Computed values

* rhombohedral MgPb3S3Se (R3m): PBEsol theoretical electronic gap between occupied and empty levels 0.155 eV
* FeNi4, (100)-cut slab, ≈7-Å-thick layer, film plane {211} in the underlying cubic frame, outermost Ni exchanged for Co: PBEsol average nearest-neighbour interatomic distance 2.388 Å, vertical height h between the lowest and highest atoms 6.167 Å, nearest-neighbour distance from a substitution site to the rest of the slab 2.359 Å
* (010) monoclinic La3PSe2 surface (C2/m), 6.4 Å thin film: r2SCAN surface energy σ 1.24 J/m^2
* tetragonal HfTiGe (P4/nmm), neutral interstitial O atom, 24-site supercell: HSE06 electronic density of states near the Fermi level (within about 0.4 eV) 0.495 states/eV per atom
* monoclinic SrPt4P6 (C2/c), Si at the P position (site 3 of 3), 1 out of 24: HSE06 (remark: doubtful: it includes the strain energy of another functional's geometry) ΔE_sub 1.17 eV
* (010) monoclinic FeSbSe surface (P21/c), 12.1 Å thin film: PBEsol electron affinity (EA) 4.59 eV
* (11-20) rhombohedral TiAlN2 surface (R-3m), 8.7 Å thin film: PBEsol surface energy σ 3.11 J/m^2
* rock-salt CdS (Fm-3m), Ca substituting for Cd, 1 in 16: r2SCAN ΔE_sub -3.39 eV
* rhombohedral NiAuCu2Zn4 (R-3m), neutral Au-site vacancy, supercell size: 32 atoms, reference: pure elements: PBEsol defect formation enthalpy ΔHf 0.76 eV
* hexagonal Co12Cu3Pd (P-6m2): EAM (force field) Debye temperature (elastic) 379.4 K
* hexagonal Hf6RuIn2 (P-62m): HSE06 electronic density of states near the Fermi level (within about 0.4 eV) 0.748 states/eV per atom
* (100) tetragonal LaMnRuP2 surface (I-4m2), 6.0 Å thin film: MACE-MPA-0 (machine-learned potential) surface energy σ 1.45 J/m^2
* monoclinic Mg3SeS2 (Pm): PET-OMAD-S+D3(BJ) (machine-learned potential) average volume per atom 23.0 Å³/atom
* rhombohedral CoAgCu2 (R3m): EAM (force field) average volume per atom 13.3 Å³/atom
* triclinic H4CdCN2OCl2 (P-1), S at the O position, 1 out of 4: HSE06+D3(BJ) theoretical widest DOS gap near the Fermi level EF 4.362 eV, theoretical electronic gap between occupied and empty levels 4.362 eV
* Y4GaTeSe2 (P2/m), neutral Ga-on-Se antisite (site 2 of 2), 32-atom cell: r²SCAN-L electronic density of states near the Fermi level (within about 0.4 eV) 0.374 states/eV per atom
* tetragonal Y8InSe4 (I4/m): HISS theoretical bandgap 0.00 eV
* rhombohedral BaMgAgGa (R3m), neutral Mg antisite on the Ag site, supercell size: 32 atoms, reference: pure elements: MACE-MPA-0 (machine-learned potential) defect formation enthalpy ΔHf 0.46 eV
* tetragonal CoPtAl2 (P4/mmm): BLYP electronic density of states near the Fermi level (within about 0.4 eV) 0.478 states/eV per atom
* FeCo2Pt, (100)-cut slab, around 7 Å in thickness: v2-sregTM net magnetization 1.74 μ_B/atom
* monoclinic Ba3Pd2PtMn3Ga3 (Cm): TASK net magnetization 1.03 μ_B/atom
* rhombohedral CsK3Ac4Cl16 (R-3m): PBEsol ΔEf -2.33 eV per atom
* NiO2F (C2221), (110) surface, 4.0 Å film: r²SCAN+SOC electronic density of states near the Fermi level (within about 0.2 eV) 0.281 states/eV per atom, highest spin magnetic moment among all atomic sites 1.358 Bohr magnetons, maximum magnitude of the site-projected orbital moment 0.070 Bohr magnetons
* rhombohedral Rb4BeP2 (R-3m): r2SCAN reciprocal of the direction-averaged inverse hole effective mass 1.977 mₑ
* tetragonal SrScSb (I4/mmm), Ti at the Sc position, 1 out of 10: r2SCAN cell length a 4.634 Å, unit-cell parameter c 16.87 Å, avg. dopant–NN distance (8 neighbors) 3.137 Å, relative change in mean atomic volume -0.520 %
* monoclinic LaZr7Si4 (C2), middle dopant–dopant configuration: rev-vdW-DF2 (remark: doubtful: it includes the strain energy of another functional's geometry) energy of the pair relative to the two isolated defects -0.190 eV
* monoclinic Hf2ZrNi2Si3 (C2/m): LDA (remark: doubtful: it includes the strain energy of another functional's geometry) ΔEf -0.96 eV per atom
* hexagonal Ta5Si3N (P63/mcm), vanadium at the Ta position (17-fold site), 5% V doping: PBEsol+DMFT max. long-lived d moment (PM state) 0.306 Bohr magnetons, max. instantaneous d moment 1.891 Bohr magnetons
* tetragonal Be2GeSiP4 (I-4): PBEsol CBM effective mass 0.32 mₑ
* monoclinic Zn6SSe2Te3 (Pm), neutral Zn-site vacancy (site 3 of 6), supercell size: 24 atoms, reference: pure elements: r2SCAN (remark: doubtful: it includes the strain energy of another functional's geometry) defect formation enthalpy ΔHf 2.55 eV
* In4GeS3 (Pmmn), Sn substituting for Ge, 1 in 4: r2SCAN cell length a 5.642 Å, b-axis length 8.739 Å, unit-cell parameter c 8.620 Å, avg. dopant–NN distance (5 neighbors) 2.855 Å, relative change in mean atomic volume 1.411 %
* tetragonal NaGaGeS4 (I-4): HSE06 theoretical widest DOS gap near the Fermi level EF 3.984 eV, theoretical electronic gap between occupied and empty levels 3.984 eV